PBEsol predicts that adsorbed atomic Cl on the (111) surface of Co in Fm-3m (unreconstructed, with the B step (close-packed, with a triangular microfacet), on the vicinal (332) surface with terraces 11.3 Å wide, one Cl per 7.3 Å of step, with Cl in the terrace's middle, in an hcp hollow, bonded to 3 Co of the terrace) (remark: converged only to about 0.04 eV) has a change in work function (Φ − Φ_clean) of -0.11 eV.
HSE06 ΔSCF on r2SCAN+rVV10 geometries gives a Br atom (bonded to Br; accepting an H bond from O) of intact adsorbed Br2 on monoclinic HfO₂(1̄11) hydroxylated to 2.3 bridged and 2.3 terminal OH groups/nm² (adsorbate coverage of 0.76 per nm²) (remark: its lab check passed, but had no case like this) a BE(Br 3d5/2) relative to E_vac of the surface prior to adsorption (single-line experimental calibration) of 74.62 eV.
r2SCAN gives a-InGaZnO (In:Ga:Zn = 1:4:1) with one O atom replaced by F (O site with bonds to Ga (1.81, 1.91 Å) and In (2.12 Å) before defect formation, ε_F at the CBM, μ = ½E(F₂) and ½E(O₂)) (remark: a learned potential made the glass; not checked against measurements; one site in one model) an E^f (q = +1) of -1.21 eV.
r2SCAN predicts that an O atom (bonded to 1 In and 2 Zn; to 2 In and 2 Zn without the defect; 2.67 Å from the defect) at an O vacancy holding two H (charge 0; as two H on metals; the missing O was bonded to 3 In and 1 Zn; nearest metals Zn at 1.9 Å, In at 2.1 Å, In at 2.2 Å, In at 2.8 Å and In at 3.0 Å) in amorphous In-Zn oxide (In:Zn = 1:1) (remark: such values missed their lab check; a learned potential made the glass) has a ¹⁷O quadrupolar coupling constant C_Q of 5.17 MHz and an electric-field-gradient (EFG) asymmetry η of 0.31.
PBEsol gives the band of the rock of NH2 bonded to Ga and Hf (one mode per cell) at the reacting site after the step N-H* + HfCl4 → N-HfCl3* + HCl on GaN(101̄0) passivated with one NH₂ group on every outermost Ga and one H atom on every outermost N (cell covering 1.0 square nanometres) (remark: not checked against measurements; the product may have lower forms) an infrared intensity I_⊥ (per cell, field perpendicular to the surface plane) of 1.4 km/mol.
r2SCAN+rVV10 gives the band of the O-H stretch of OH bonded to Ga and In (one mode per cell) at the reacting site after the step O-H* + O-SiH2(NEt2)* → (O)2SiH2* + HNEt2 (earlier: SiH2(NEt2)2 binds at O-H and loses NEt2 as HNEt2) on a-InGaZnO₄ surface at a coverage of 6.9 OH/nm² (cell covering 1.2 square nanometres) (remark: such values missed their lab check in r2SCAN+rVV10; one small patch, and a learned potential made the glass; the product may have lower forms) a vibrational frequency in the harmonic approximation of 3767 cm^-1, an anharmonic wavenumber ν̃_anh (Morse approximation) of 3581 cm^-1 and a harmonic band position after H → D exchange of 2742 cm^-1.
rev-vdW-DF2 predicts that the loss of one H atom from adsorbed CH₃CH₂OH to the Mo(110) surface, leaving CH₃CH₂O* and H*, at a CH₂CHCH₂ precoverage of 2.7 per nm² (1.12 nm² of surface per periodic cell) (remark: this method missed its lab check on clean surfaces' barriers; any barrier to entering the layer is left out) has an E_TS − E(gas-phase reactant) of -0.46 eV.
r2SCAN+rVV10//rev-vdW-DF2 gives the reaction ZrI₄(gas) + 4 SiH₄(gas) ⟶ ZrSi₂(solid) + 2 SiI₂(gas) + 8 H₂(gas) (remark: this method missed its lab check, putting depositions too far uphill) an E_elec(products) − E_elec(reactants) of 3.41 eV, a Δ_rG at 200 °C, p_i = 1 bar for every gas of 0.35 eV, a Δ_rG at 300 °C, p_i = 1 bar for every gas of -0.21 eV and a Δ_rG at 400 °C, p_i = 1 bar for every gas of -0.80 eV.
r2SCAN on HSE06 geometries predicts that Al on Zr's site next to Y on Zr's site in monoclinic ZrO2 in P21/c (charge -1, spin 1/2, about C1 symmetry, nucleus: Zr with 7 O at 2.03 to 2.33 Å, 3.72 Å from the atom with the most spin) (remark: this charge is never the stable one; the isotropic part is numerically unsure by about 3 MHz; the isotropic part lacks core polarization; in a test radical the isotropic part was over 25% off the all-electron value) has a ⁹¹Zr isotropic hyperfine coupling constant of 2.34 MHz.
rev-vdW-DF2 gives an ordered monolayer of the thiol C7H8S (R-SH → RS* + ½ H2, R = benzyl) on bare Pt(111) substrate (surface density 5 molecules per nm², 2 in each cell) (remark: this kind of calculation missed its lab check) a monolayer thickness (top atom of the uncoated surface to top atom of the molecules, excluding H) of 7.2 Å.
rev-vdW-DF2 predicts that the band of the Si-O stretch of OH bonded to Si (4 modes per cell) at the reacting site before the step O-H* + Hf(NMe2)4 → O-Hf(NMe2)3* + HNMe2 on β-Si3N4(0001) with 6.0 OH and 6.0 NH per nm² (1.5 nm² cell) (remark: not checked against measurements) has an infrared intensity I_⊥ (per cell, field perpendicular to the surface plane) of 170 km/mol.
HSE06 on r2SCAN geometries gives an ordered substitutional alloy with C occupying 1/8 of the P sites in indium(III) phosphide in F4̄3m (In₈P₇C (F4̄3m), uncharged cell, pure shear stress on (111) along [112̄], other stresses zero) (remark: not checked against measurements; earlier instabilities weren't tested) an ideal shear strength τ_max (estimated at the strain where the r2SCAN stress peaks) of 4.69 GPa.
r2SCAN predicts that a nearest-neighbor B_Si–C_Si pair in 3C-silicon carbide in F4̄3m (charge-state-specific ground-state geometry) (remark: the pair may not be bound; not checked against measurements) has an acceptor ionization energy (0/-) of 0.61 eV, a pressure coefficient of the (0/-1) charge transition level with respect to the valence band edge of -15 meV/GPa and a linear pressure coefficient of E_CBM − ε(0/-1) of 12 meV/GPa.
dielectric-dependent r2SCAN hybrid on r2SCAN geometries gives carbon on the aluminum sublattice at a threading mixed dislocation with b = 1/3⟨11-23⟩ in aluminum nitride in P6₃mc (1/3⟨11-23⟩ dislocation on (11̄00), line parallel to [0001], energetically preferred core among those found, defect–defect distance along the line 10.0 Å) (remark: the same calculation in r2SCAN missed its lab check in Si; may not be converged with the cell's size) an E_b to the dislocation (q = +1, E_b > 0 attractive) of 4.69 eV.
r2SCAN+rVV10 gives the etch step (*Ge)SiBr3 + HBr(g) → *GeH + SiBr4(g) (HBr breaking the last Si-Ge back bond) on slab of Ge(111) whose top-layer atoms are each capped with one H (computational cell spanning 1.25 nm² in the surface plane) (remark: its k-points omit Γ, so the gap may be too wide) a highest occupied level of the slab relative to the vacuum level before reaction of -4.96 eV, a position of the slab's lowest empty level prior to reaction, with the vacuum level set to zero of -3.47 eV, a vacuum-aligned highest occupied level of the product slab, free of gaseous products of -4.69 eV and a lowest unoccupied energy level of the slab relative to vacuum after the reaction step and removal of any gaseous product of -3.20 eV.
PBE0-D3(BJ) on r2SCAN+rVV10 geometries gives the reaction Si-O + NH3 → Si-NH2 + H-O of one molecule with one Si-O bond in HfSiO₄ in the amorphous state (single reaction site picked for a low TS: breaking bond 1.6 Å, first shell of attacked Si 4 O, first shell of leaving O 2 Si, angle at leaving atom 130°) (remark: a learned potential made the glass; the attacked bond doesn't fully break) a theoretical zone-center band gap of the transition-state supercell of 6.81 eV and a theoretical Γ-point band gap of the product supercell of 6.45 eV.